Calculated properties

We ran DFT-r2SCAN on the Ti2In2N (10-14) surface (R-3m, rhombohedral) (top layer TiIn, then N) and found that its E_surf is 1.02 J/m².
When the NiPdSi2 (10-1) surface (P21/m, monoclinic) (top layer Si, then Si and NiPd) is calculated with DFT-r2SCAN, the E_surf is 1.66 J/m².
When the Rh5Al6 (011) surface (Immm, orthorhombic) (top layer Al, then Rh and Al) is calculated with DFT-r2SCAN, the E_surf is 2.04 J/m².
When the ThRh4B4 (001) surface (P42/nmc, tetragonal) (top layer half a layer of Th, then Rh2B2) is calculated with DFT-r2SCAN, the E_surf is 1.74 J/m².
When the (001) surface of Rb3BP2 (C2/c) (ending in Rb over P) is calculated with r2SCAN+rVV10, the E_surf is 0.34 J/m².
When the LiWSbO6 (130) surface (Pbcn, orthorhombic) (top layer half a layer of O, then half a layer of O and O) is calculated with DFT-r2SCAN, the E_surf is 0.80 J/m².
When the AsPO5 (010) surface (P212121, orthorhombic) (top layer O, then O and As) is calculated with DFT-r2SCAN, the E_surf is 0.76 J/m².
We ran DFT-r2SCAN on the α-VIr (100) surface (Cmmm, orthorhombic) (top layer half a layer of Ir, then V) and found that its E_surf is 2.98 J/m².
We ran DFT-r2SCAN on the (100) surface of Cu2MnSn (Fm-3m) (ending in half a plane of Cu over MnSn) and found that its E_surf is 0.92 J/m².
We ran DFT-r2SCAN on the ZnP2N4 (11-20) surface (R-3, rhombohedral) (top layer ZnP2, then 6 N) and found that its E_surf is 1.94 J/m².
We ran DFT-r2SCAN on the (110) surface of NaYGeO4 (Pnma) (ending in 2 O over GeO2) and found that its E_surf is 1.49 J/m².
We ran r2SCAN+rVV10 on the C28H28Br2Cd2N4O10 (101) surface (P-1, triclinic) (top layer half a layer of H, then H, O, H, half a layer of H and 2 H) and found that its E_surf is 0.16 J/m².
When the YWC2 (001) surface (Pnma, orthorhombic) (top layer C, then W) is calculated with DFT-r2SCAN, the E_surf is 1.84 J/m².
We ran DFT-r2SCAN on the (101) surface of CaCo2As2 (I4/mmm) (ending in As over Co) and found that its E_surf is 1.08 J/m².
We ran r2SCAN+U+rVV10 on the NiRe2O8 (001) surface (C2/m, monoclinic) (top layer O, then Re) and found that its E_surf is 0.23 J/m².
We ran DFT-r2SCAN on the (11-21) surface of NbGe2 (P6222) (ending in NbGe2 over NbGe2 and NbGe2) and found that its E_surf is 1.49 J/m².